Computed values

| crystal | space group | case | method | magnetic moment [μ_B/atom] |
|---|---|---|---|---|
| PbFe2Cl6 | P-31m | on the lattice of PbMn2Cl6 | r²SCAN | 0.9 |